monoclinic Fe2Sb2O7 (C2/m) | PBEsol+U (remark: not the ground state) | density of states within about 0.4 eV of the Fermi energy 0.133 states/eV per atom | spin polarisation near the Fermi level -88.60 % | max. atomic spin moment m_s 3.825 μB
L10 CoFe | mBEEF | density of states within about 0.4 eV of the Fermi energy 0.471 states/eV per atom | spin polarisation near the Fermi level -42.70 % | max. atomic spin moment m_s 3.003 μB [lab value: CoFe (ordered CsCl type, Pm-3m): ordered moment 3.05 μB (for Fe, approximate)]
tetragonal Au3ScLuLa (I4/mmm) | PBEsol | density of states within about 0.4 eV of the Fermi energy 0.788 states/eV per atom
Zn2HgGe3As6 (C2) | r²SCAN | density of states within about 0.4 eV of the Fermi energy 0.104 states/eV per atom
monoclinic AgIrLa2 (P21/m) | BEEF-vdW | density of states within about 0.4 eV of the Fermi energy 0.778 states/eV per atom
tetragonal PtMoTi4 (P4/mmm) | r²SCAN | density of states within about 0.4 eV of the Fermi energy 1.189 states/eV per atom | maximum phonon frequency at Γ (simulation cell) 301.2 cm-1
PtCu5 (P2/m) | vdW-DF-cx | density of states within about 0.4 eV of the Fermi energy 0.322 states/eV per atom
tetragonal Ga6PtNiCo4 (I4/mmm) | PBEsol | density of states within about 0.4 eV of the Fermi energy 0.443 states/eV per atom
hexagonal GaAlAg2Zr2 (P-6m2) | mBEEF | density of states within about 0.4 eV of the Fermi energy 0.602 states/eV per atom
ZrCo2Sn (I4/mmm) | r2SCAN+rVV10 | density of states within about 0.4 eV of the Fermi energy 0.291 states/eV per atom | spin polarisation near the Fermi level 37.98 % | max. atomic spin moment m_s 1.236 μB
orthorhombic Pd5NiHf3Mg3 (Cmm2), under 4 GPa pressure | vdW-DF3-opt2 | density of states within about 0.4 eV of the Fermi energy 0.604 states/eV per atom
triclinic V8WMo (P-1) | HSE12s | density of states within about 0.4 eV of the Fermi energy 0.954 states/eV per atom | excess enthalpy over a mechanical mixture of I4/m MoV4 and I4/m WV4 5.280 meV atom⁻¹
LaNiON (Pmmm) | LDA | density of states within about 0.4 eV of the Fermi energy 0.593 states/eV per atom
cubic IrSnNb6 (Pm-3) | LDA | density of states within about 0.4 eV of the Fermi energy 1.017 states/eV per atom | shear modulus (VRH average) 86.03 GPa | Young's modulus E in the Hill approximation 227.6 GPa | maximum phonon frequency at Γ (simulation cell) 257.8 cm-1 | polycrystalline Poisson's ratio ν (Hill average) 0.323 | longitudinal sound velocity v_l (polycrystalline) 5.574 km s⁻¹
tetragonal Fe3Ta2Sc (P4/mmm) | HSE06 | density of states within about 0.4 eV of the Fermi energy 0.684 states/eV per atom | spin polarisation near the Fermi level -21.01 % | max. atomic spin moment m_s 2.960 μB
Ti6Mo2Cu3Ni (I4mm) | AM05 | density of states within about 0.4 eV of the Fermi energy 1.132 states/eV per atom
orthorhombic Ni4LaSi (Cmmm) | BEEF-vdW | density of states within about 0.4 eV of the Fermi energy 0.641 states/eV per atom
BaIn3Bi (Fmm2) | LDA | density of states within about 0.4 eV of the Fermi energy 0.462 states/eV per atom
tetragonal AlZn2Pt (P4/mmm) | rVV10+SOC | density of states within about 0.4 eV of the Fermi energy 0.267 states/eV per atom
trigonal MoTiZrN3 (P312) | r²SCAN | density of states within about 0.4 eV of the Fermi energy 0.418 states/eV per atom
monoclinic NbIn6SbTe4 (C2/m) | HSE06 | density of states within about 0.4 eV of the Fermi energy 0.305 states/eV per atom
rhombohedral Al3Sc (R-3m) | LDA | density of states within about 0.4 eV of the Fermi energy 0.345 states/eV per atom
orthorhombic Zn6Au2CuNb3 (Cmmm), under uniaxial strain of -2.4% in the [010] direction | r²SCAN | density of states within about 0.4 eV of the Fermi energy 0.381 states/eV per atom | uniaxial tensile stress (negative in compression) -1.912 GPa
monoclinic Ti2CaSe5 (C2) | PBEsol | density of states within about 0.4 eV of the Fermi energy 0.259 states/eV per atom